Calculated properties

HSE06-D3(BJ)//r2SCAN+rVV10 predicts that the reaction SiH2I2(g) → SiH2I* + I* (dissociative adsorption) at the two atoms of one dimer (bare Si and bare Si) on otherwise Cl-covered Si(001) with a (2×1) reconstruction (2.36 nm² cell) (remark: not checked against measurements) has an adsorption energy before reaction (negative if bound) of -1.24 eV and a reaction energy (from the separated reactants to the product) of -2.81 eV.

rev-vdW-DF2//r2SCAN+rVV10 gives the etch step (*O)3Si(OH) + HF(g) → (*O)2SiF(OH) + *OH (HF breaking the Si-O back bond, with a neighbouring group of the surface as the proton's relay) on amorphous SiO2 with 4.1 OH per nm² (at a site where one Si atom starts bonded to O at 1.59, O at 1.61, O at 1.64, O at 1.65 Å, 1.45 nm² cell) (remark: not checked against measurements; one patch of a glass that a learned potential made; one site of one small amorphous model; the surface is metastable, as it has a lower form) an adsorption energy before reaction (negative if bound) of -0.73 eV, a reaction energy (from the separated reactants to the product) of -1.23 eV and a reaction energy (from the separated reactants to the product, at the best site found) of -1.34 eV.